Simulation summary

## adsorbed CH₂CH on Ru(101̄5)
RPBE//rev-vdW-DF2 results
remark: the same calculation in rev-vdW-DF2 missed its lab check
E_form using CH₄ gas and H₂ gas as references: 2.16 eV

## adsorbed CCO on Ir(111)
optB88-vdW//rev-vdW-DF2 results
remark: the same calculation in rev-vdW-DF2 missed its lab check
formation energy w.r.t. CH₄(g) + H₂O(g) + H₂(g): 2.69 eV

## cyclo[CH(SiI2)CHCHCHCH] adsorbed on Si-terminated C49-TiSi2(021) (axes a < c < b)
r²SCAN+rVV10//rev-vdW-DF2 results
remark: the same calculation in rev-vdW-DF2 missed its lab check; some starts fell apart, so it may be short-lived
formation energy relative to HI(g), SiH₄(g), CH₄(g) and H₂(g): 3.66 eV

## SiH(ads) on Si-precovered Mo(110) with an Si areal density of 14.3 × 10^14 cm⁻², slab area 1.12 × 10⁻¹⁴ cm² per cell
RPBE//rev-vdW-DF2 results
remark: the same calculation in rev-vdW-DF2 missed its lab check on clean surfaces; the surface itself rearranges
E_form using SiH₄ gas and H₂ gas as references: 0.05 eV
change in adsorption energy relative to the clean surface (positive = weaker binding): 1.25 eV

## near-interfacial nitrogen vacancy in the Si₄O₅N₂/Si(001) system, 1.0 Å inside amorphous Si₄O₅N₂ from interface 2, site with 3 bonds to Si, EF set at EV of Si, exchange with N₂ molecules
r²SCAN results
remark: one site in one model; the defect moves or rebonds away from this site; not checked against measurements
E_f (q = +1): 3.25 eV
E_f (q = 0): 3.46 eV
E_f (q = -1): 4.45 eV

## CH adsorbate on an ε-TaN(101̄1) slab with N termination
RPBE//rev-vdW-DF2 results
remark: the same calculation in rev-vdW-DF2 missed its lab check
E_form using CH₄ gas and H₂ gas as references: 0.55 eV

## CHCN* on Si-terminated NiSi₂(111)
RPBE//rev-vdW-DF2 results
remark: the same calculation in rev-vdW-DF2 missed its lab check
formation energy w.r.t. CH₄(g) + NH₃(g) + H₂(g): 4.29 eV

## O-site F dopant in amorphous InGaZnO (In/Ga/Zn = 1/1/2), parent site O, CN = 4: Zn 1.97 Å, In 2.12 Å, In 2.17 Å, In 2.30 Å, Fermi level: CBM, references: ½F₂, ½O₂
HISS results
remark: a learned potential made the glass; not checked against measurements; one site in one model; includes a lasting rearrangement of the glass
E_f (q = -1): -0.39 eV

## interstitial H near the interface of SiO2 on the polar faces of 4H-SiC (model 3), 5.0 Å into the 4H-SiC from interface 1, the Si face, (0001), of 4H-SiC against SiO2, bonded to 1 C + 1 Si at charge +1, bonded to 4 Si at charge -1, Fermi level at the VBM of 4H-SiC, against H2 molecules
HSE06 results
remark: one site in one model; its depth differs with its charge; not checked against measurements
E_f (q = -1): 4.18 eV

## Ti(CH₃NCH₂)* on Al-terminated Al₃Ti(110)
r²SCAN+rVV10//rev-vdW-DF2 results
remark: the same calculation in rev-vdW-DF2 missed its lab check
formation energy ΔEf with respect to solid titanium and gaseous CH₄, NH₃ and H₂: 1.38 eV

## N on O's site in amorphous InGaZnO4 of low density (4.75 g/cm³), at an O site originally bonded to Zn at 2.06 Å, In at 2.07 Å, In at 2.09 Å, Fermi level at the conduction band minimum, against ½N2 and ½O2
DD-PBE0 results
remark: a learned potential made the glass; not checked against measurements, and a related check on crystals missed; one site in one model
E_f (q = +1): 5.96 eV
E_f (q = -1): 2.98 eV

## Hf(CH3NCH2)(N(CH3)2)3 adsorbed on Hf/N-terminated HfN(100)
RPBE//rev-vdW-DF2 results
remark: the same calculation in rev-vdW-DF2 missed its lab check; the program warned about an electronic state
formation energy ΔEf with respect to solid hafnium and gaseous CH₄, NH₃ and H₂: 7.07 eV

## N on O's site in amorphous In-Ga oxide (In:Ga = 1:5), at an O site originally bonded to Ga at 1.87 Å, Ga at 1.89 Å, In at 2.13 Å, Fermi level at the conduction band minimum, against ½N2 and ½O2
DD-PBE0 results
remark: a learned potential made the glass; not checked against measurements, and a related check on crystals missed; a single hole may be bound too weakly; one site in one model
E_f (q = 0): 4.59 eV

## adsorbed SiHF₂ on Ni–Si-terminated NiSi(010) (lattice constants ordered b < a < c)
RPBE//rev-vdW-DF2 results
remark: the same calculation in rev-vdW-DF2 missed its lab check
formation energy w.r.t. HF(g) + SiH₄(g) + H₂(g): -2.56 eV

## N on O's site in amorphous Ga-Zn oxide (Ga:Zn = 1:5), at an O site originally bonded to Zn at 1.89 Å, Zn at 1.94 Å, Zn at 1.96 Å, Zn at 2.19 Å, Fermi level at the conduction band minimum, against ½N2 and ½O2
HSE06 (relaxed in HSE06) results
remark: a learned potential made the glass; not checked against measurements, and a related check on crystals missed; one site in one model
E_f (q = +1): 5.31 eV
E_f (q = 0): 4.43 eV
E_f (q = -1): 3.55 eV

## Ti(CH3NCH2)(N(CH3)2) adsorbed on Al-terminated γ-TiAl(110)
RPBE//rev-vdW-DF2 results
remark: the same calculation in rev-vdW-DF2 missed its lab check
formation energy ΔEf with respect to solid titanium and gaseous CH₄, NH₃ and H₂: 3.32 eV

## Al/Rh-terminated RhAl(110) with adsorbed CH₂N
optB88-vdW//rev-vdW-DF2 results
remark: the same calculation in rev-vdW-DF2 missed its lab check
formation energy w.r.t. CH₄(g) + NH₃(g) + H₂(g): 1.12 eV

## O-site N dopant in amorphous InGaZnO (In/Ga/Zn = 2/1/3), on a fourfold O site with Zn (1.98, 2.02 Å) and In (2.07, 2.23 Å) neighbors in the pristine host, Fermi energy at the conduction band edge, with respect to ½N₂ and ½O₂
r²SCAN results
remark: a learned potential made the glass; not checked against measurements, and a related check on crystals missed; one site in one model
E_f (q = +1): 5.81 eV
E_f (q = -1): 4.30 eV

## adsorbed CH₃C(O)₂CHC(CH₃)O on Cu(111)
RPBE//rev-vdW-DF2 results
remark: the same calculation in rev-vdW-DF2 missed its lab check
formation energy w.r.t. CH₄(g) + H₂O(g) + H₂(g): 8.75 eV

## N on O's site in amorphous Ga-Zn oxide (Ga:Zn = 2:1), at an O site originally bonded to Ga at 1.87 Å, Ga at 1.90 Å, Ga at 1.94 Å, Fermi level at the conduction band minimum, against ½N2 and ½O2
HISS results
remark: a learned potential made the glass; not checked against measurements, and a related check on crystals missed; one site in one model
E_f (q = +1): 7.02 eV
E_f (q = -1): 2.55 eV

## Ti(N(CH₃)₂) bound to the mixed N–Ti termination of TiN(100)
r²SCAN+rVV10//rev-vdW-DF2 results
remark: the same calculation in rev-vdW-DF2 missed its lab check
formation energy ΔEf with respect to solid titanium and gaseous CH₄, NH₃ and H₂: 2.21 eV

## NiF adsorbed on Ni-terminated δ-Ni2Si(100) (axes b < a < c)
r²SCAN+rVV10//rev-vdW-DF2 results
remark: the same calculation in rev-vdW-DF2 missed its lab check
formation energy E_f with respect to solid nickel and gaseous HF and H₂: -0.25 eV

## substitutional hydrogen on an oxygen site (H_O) in amorphous In₂O₃, mean over 13 sites with 4 In around the site, Fermi level at the conduction band minimum, against ½O2 and ½H2
HSE06 results
remark: a learned potential made the glass; not checked against measurements
E_f (q = +1): 2.50 eV

## adsorbed CH₃C(O)CHCHCHC on Rh(211)
r²SCAN+rVV10//rev-vdW-DF2 results
remark: the same calculation in rev-vdW-DF2 missed its lab check; the slab's lower magnetic state isn't used
formation energy w.r.t. CH₄(g) + H₂O(g) + H₂(g): 5.00 eV

## Al/Sc-terminated Al₃Sc(111) with adsorbed CH₂NH₂
r²SCAN+rVV10//rev-vdW-DF2 results
remark: the same calculation in rev-vdW-DF2 missed its lab check
formation energy w.r.t. CH₄(g) + NH₃(g) + H₂(g): 0.51 eV

## interstitial O in amorphous In-Ga-Zn oxide (In:Ga:Zn = 10:1:1), at a site where it rests at charge 0 as a peroxide ion, with O bonded to In at 2.24 Å, Ga at 2.26 Å, In at 2.27 Å, and O bonded to In at 2.14 Å, In at 2.29 Å, Fermi level at the conduction band minimum, against ½O2
r²SCAN results
remark: a learned potential made the glass; not checked against measurements, and a related check on crystals missed; a single hole may be bound too weakly; one site in one model
E_f (q = -1): 0.59 eV

## Mo(HCl)NCl₄/β-Mo₂N(001) (mixed Mo/N termination)
rev-vdW-DF2 results
remark: this method missed its lab check
formation energy ΔEf with respect to solid molybdenum and gaseous HCl, NH₃ and H₂: -6.09 eV

## MoH2(cyclo[CCHCHCHCH])Cp adsorbed on Si-terminated tetragonal MoSi2(112)
optB88-vdW//rev-vdW-DF2 results
remark: the same calculation in rev-vdW-DF2 missed its lab check
formation energy E_f with respect to solid molybdenum and gaseous CH₄ and H₂: 9.80 eV

## O-site F in amorphous In-Ga mixed oxide ([In]:[Ga] = 1:2), O site, pre-defect bonds 1.94/1.97 Å to Ga and 2.19 Å to In, EF = EC, vs. ½F₂ and ½O₂
HSE06 results
remark: a learned potential made the glass; not checked against measurements; one site in one model; includes a lasting rearrangement of the glass
E_f (q = -1): 0.62 eV

## SiHI₂* on Si-terminated NbSi₂(101̄2)
RPBE//rev-vdW-DF2 results
remark: the same calculation in rev-vdW-DF2 missed its lab check; some starts fell apart, so it may be short-lived
formation energy w.r.t. HI(g) + SiH₄(g) + H₂(g): -1.50 eV

## Co(EtCp) adsorbed on Si-terminated CoSi2(111) precovered with 16.1 Si per nm², slab area 1.49 × 10⁻¹⁴ cm² per cell
optB88-vdW//rev-vdW-DF2 results
remark: the same calculation in rev-vdW-DF2 missed its lab check on clean surfaces
formation energy E_f with respect to solid cobalt and gaseous CH₄ and H₂: 5.38 eV

## O at an interstitial site in amorphous In-Ga-Zn oxide (In:Ga:Zn = 2:1:1 at. ratio), at a site where it rests at charge 0 as a peroxide ion, with O bonded to In at 2.25 Å, In at 2.30 Å, In at 2.63 Å, and O bonded to In at 2.18 Å, In at 2.29 Å, In at 2.30 Å, Fermi level at the conduction band minimum, against ½O2
HSE06 results
remark: a learned potential made the glass; not checked against measurements, and a related check on crystals missed; one site in one model; includes a lasting rearrangement of the glass
E_f (q = 0): 1.06 eV
E_f (q = -2): -0.99 eV